Calculated properties

ωB97X-D3(BJ) run on gas-phase silylation reaction Zn(CH₃)₂ + SiH₄ → Zn(SiH₃)(CH₃) + CH₄ finished: Δ‡S at 298 K and 1 bar (singlet PES, referenced to separated reactants) = -111.0 J/(mol K), ZPE correction to the singlet barrier height measured from the isolated reactants = -1.6 kJ/mol
rev-vdW-DF2//r2SCAN+rVV10 run on SiMe2(NMe2)2 adsorbed on bare bixbyite In2O3(111), molecularly adsorbed at 0.56 per nm² (remark: not checked against measurements) finished: ΔE_ads (negative means binding) = -1.41 eV
r2SCAN+rVV10 run on wurtzite polymorph of AlN with 2.08 vacancies per 100 cation sites charge-balanced by 2.08 vacancies per 100 N sites, unstrained single-domain Al₄₇N₄₇ supercell finished: piezoelectric modulus d33 = 6.1 pm/V, piezoelectric modulus d31 = -2.5 pm/V, piezoelectric modulus d15 = -2.7 pm/V, d33,f with in-plane substrate clamping, along c = 4.60 pm/V
r2SCAN+rVV10 run on Si(111):H (1 H per top Si), etch step (*Si)SiHCl2 + HCl(g) → *SiH + SiHCl3(g) (HCl breaking the last Si-Si back bond), 1.15 nm² supercell (remark: not checked against measurements) finished: pre-reaction adsorption energy (negative = favorable) = -0.21 eV, reaction energy ΔEr (free reactants → free products) = -0.62 eV, reaction energy before product desorption (relative to isolated reactants) = -0.86 eV, desorption energy of the gas-phase product = 0.24 eV
r2SCAN+rVV10 run on α-cristobalite SiO2(101) with 4.9 single silanols per nm², band of the O-H stretch of weakly hydrogen-bonded OH bonded to Si (2 modes per cell) at the reacting site before the step O-H* + SiMe2(NMe2)2 → O-SiMe2(NMe2)* + HNMe2, 1.6 nm² cell (remark: not checked against measurements) finished: IR intensity per cell with the field normal to the surface = 35 km/mol
HSE06 on r2SCAN geometries run on amorphous In-Ga-Zn oxide (In:Ga:Zn = 2:1:2), Ga atom (bonded to 4 O; 3.90 Å from the defect) at an O vacancy (charge 0; the missing O was bonded to 1 In, 1 Ga and 2 Zn; nearest metals Zn at 1.5 Å, Ga at 1.7 Å, In at 1.9 Å, Zn at 2.6 Å and Zn at 3.6 Å) (remark: such values missed their lab check; a learned potential made the glass) finished: C_Q(⁷¹Ga) = -7.2 MHz
DFT-r2SCAN run on amorphous In-Ga-Zn oxide (In:Ga:Zn = 5:1:6), Zn atom (bonded to 4 O; 2.33 Å from the defect) at interstitial H (charge -1; as a hydroxyl; nearest metals Zn at 2.3 Å, In at 2.6 Å, In at 2.8 Å, Zn at 2.9 Å and In at 2.9 Å) (remark: such values missed their lab check; a learned potential made the glass; it may ionize in a larger cell; metals trap two of the electrons, and in HSE06 such forms are almost never as stable as charge +1) finished: C_Q(⁶⁷Zn) = -16.6 MHz, electric field gradient asymmetry parameter = 0.70
DFT-PBEsol run on BaPdSb2 (space group Cmcm), r2SCAN structure, axes a < c < b (remark: without dispersion, so weakly bound layers or chains may lie too far apart) finished: ⟨vF⟩ = 6.82 ×10⁵ m/s
DFT-HSE06 run on beta-Si3N4 (space group P63/m), interstitial C, net spin 1 μB at charge +1 and 2 μB at charge 0, in a metastable form at charge 0 finished: trap level Et − Ev (+1/0) = 3.02 eV, trap depth Ec − Et (+1/0) = 2.75 eV
DD-RSH-CAM run on GaP, Znᵢ defect (remark: the guest may have taken a host atom's site) finished: shortest Zn–P bond length, q = 0 = 2.24 Å
r2SCAN with semicore states run on amorphous In-Ga-Zn-O (In:Ga:Zn = 2:1:1), O atom (bonded to 2 In and 1 Ga at 1.84 to 2.13 Å), quenched, defect-free, sample ID 5 (remark: such values missed their lab check; a learned potential made the glass) finished: ¹⁷O quadrupolar coupling constant C_Q = 4.43 MHz
r2SCAN ΔSCF run on monoclinic HfO2(010) between W(110) electrodes, W atom (bonded to 1 O at 2.02 Å and 9 W at 2.59 to 3.29 Å; in the electrode's outer plane) in a stack (remark: atoms' shifts narrowly missed their lab check; one small model of the interface) finished: W 4f7/2 binding energy relative to the Fermi level, calibrated to one measured line = 31.39 eV, ΔEB(W 4f) relative to the mean line inside the electrode = 0.36 eV
rev-vdW-DF2 run on the reaction CH3C(C)C(CH)(CH3)O* + O* → CH3C(C)C(C)(CH3)O* + OH* on Ru(0001) (remark: not checked against measurements) finished: energy change of the surface reaction, each species adsorbed on its own = 0.34 eV
DFT-r2SCAN run on GaAs, Si_As–Vac_Ga center, charge state -2 (remark: such values missed their lab check; one k-point can split like atoms by about 0.3 eV) finished: initial-state As 3d core-level shift (CLS) in binding energy vs. pristine bulk, mean over 3 atoms 2.8 Å from the defect centre = -1.00 eV, initial-state As 3d core-level shift (CLS) in binding energy vs. pristine bulk, mean over 3 atoms 5.0 Å from the defect centre = -0.24 eV
ωB97X-D3(BJ) run on gaseous GaOF, name: fluorooxogallium finished: charge on the Ga atom from Hirshfeld population analysis (HPA) = 0.75 e, charge on the O atom from Hirshfeld population analysis (HPA) = -0.49 e, charge on the F atom from Hirshfeld population analysis (HPA) = -0.26 e
DFT-r2SCAN run on wurtzite GaN with 50% Y on the cation sublattice, stress-free, Ga₂₄Y₂₄N₄₈ SQS supercell, one configuration, monodomain (remark: the same calculation in r2SCAN+rVV10 missed its lab check) finished: piezoelectric modulus d33 = 40.9 pm/V, piezoelectric modulus d31 = -18.4 pm/V, piezoelectric modulus d15 = -1.9 pm/V, d33,f with in-plane substrate clamping, along c = 15.33 pm/V
ωB97M-V/SMD//B3LYP-D4 run on the aqueous cleavage of the Si-Si bond of SiH2(OH)-Si(SiH3)(GeH3)2 (a cluster model of SiGe) by water, 3 further explicit waters, in pure water, a second alternative to the lowest path found, associative path (remark: this method missed its lab check; the vibrations don't confirm a saddle) finished: activation free energy at 25 °C (largest rise from the reactants or any earlier minimum) = 89.1 kJ/mol
DFT-HSE06 run on lone Ti adatom on free-standing phosphorene-like (puckered) monolayer SnS (remark: the defect holds the carrier little better than the perfect sheet does; the same atoms are lower as another defect; an unsure charge correction; such values missed their lab check) finished: trap level Et − Ev (-1/-2) = 2.46 eV, trap depth Ec − Et (-1/-2) = -0.23 eV, (-1/-2) charge transition level relative to the vacuum level = -2.75 eV
rev-vdW-DF2//r2SCAN+rVV10 run on bare alpha-Al₂O₃(0001), etch step *Al + *OH + HF(g) → *Al-F + H2O(g) (HF turning OH into H2O; once the site has reacted with 1 HF), surface unit cell of 1.37 nm² (remark: not checked against measurements; a barrierless path may exist; a higher saddle may lie on the way; a lower path may exist; a surface atom is also pulled from its site; the saddle covers only a later part of the step) finished: energy barrier from the adsorbed state = 1.74 eV, transition-state energy relative to the separated reactants = 1.07 eV
HISS run on O vacancy near the interface of amorphous Al₂O₃ on cubic bixbyite In₂O₃(001), 2.4 Å past interface 1 into the bixbyite In₂O₃ (remark: one site in one model; a metastable level in HSE06; the same calculation in HSE06 missed its lab check) finished: thermodynamic charge transition level ε(+2/+1) above the valence-band maximum of bixbyite In₂O₃ = 3.53 eV, thermodynamic charge transition level ε(+1/0) above the valence-band maximum of bixbyite In₂O₃ = 3.36 eV
r2SCAN-D4/SMD//B3LYP-D4 run on the aqueous cleavage of the Si-O bond of Si(OH)2F-OH by HF2⁻, 3 further explicit waters, etchant at 1 mol/L, associative path (remark: this method missed its lab check; the change with temperature is unreliable) finished: log10 of the Eyring rate constant per bond (s⁻¹) at 80 °C and 1 M etchant = 8.3
HSE06 on r2SCAN geometries run on amorphous ternary oxide containing gallium and zinc in a mole ratio of 5 to 1, O atom (neighbours Ga at 1.82 Å (which has 4 O), Ga at 1.97 Å (6 O), Ga at 2.01 Å (4 O); 2.64 Å from the defect) at an O vacancy (charge +1; the missing O was bonded to 3 Ga; nearest metals Ga at 1.9 Å, Ga at 2.1 Å, Ga at 2.2 Å, Zn at 2.9 Å and Ga at 3.0 Å) (remark: a learned potential made the glass; it may ionize in a larger cell; this form is never the stable one in HSE06) finished: Ns↑ − Ns↓ in the atom's PAW sphere = 0.010 electrons, p spin population ρp inside the atom's PAW sphere = 0.043 electrons
r2SCAN+rVV10 run on bare (001) face of TiSi₂ in the C54 structure (Strukturbericht notation), reaction HfCpCl3 → HfCl3* + C5H5* (HfCpCl3 = trichloro(cyclopentadienyl)hafnium), 1.57 nm² surface unit cell (remark: not checked against measurements; other bonds change too; the slab has a lower form) finished: reaction energy from the separated reactants to the adsorbed products = -2.99 eV
RPBE//rev-vdW-DF2 run on the reaction Ta(N(CH3)2)3(NH2)* → Ta(HN(CH3)2)(N(CH3)2)2(NH)* on N-terminated ε-TaN(10-11) finished: intrinsic activation energy of the surface step, from the adsorbed reactant = 1.59 eV